DFT results

At the HSE06 level, CaMgScIn (space group F-43m) shows an E_f of -0.28 eV/atom. At the MACE-MPA-0 (machine-learned potential) level, As3AlN4 (space group R3m) shows a lowest zone-center optical phonon frequency (negative if imaginary) of -28.05 cm⁻¹. According to r2SCAN+rVV10, SnHgSe (space group Cmme) has an E_f of -0.28 eV/atom. According to PBEsol, CoWZrSi2 (space group I-4m2) (+1.5% biaxial strain in the (110) plane) has a calculated band gap of 0.00 eV.